At the r2SCAN meta-GGA level, a (0001)-oriented rhombohedral Sc5C2N2 surface (R-3m) shows a surface formation energy of 1.38 J m-2.
At the DFT-LDA level, a (10-11)-oriented hexagonal HfZr surface (P-6m2) shows a surface formation energy of 1.90 J m-2.
According to r2SCAN meta-GGA, the (110) surface of Y2HfO5 (Cmcm) has a surface formation energy of 0.89 J m-2.
According to r2SCAN meta-GGA, a (30-31)-oriented hexagonal PrAg2Al3 surface (P6/mmm) has a surface formation energy of 1.22 J m-2.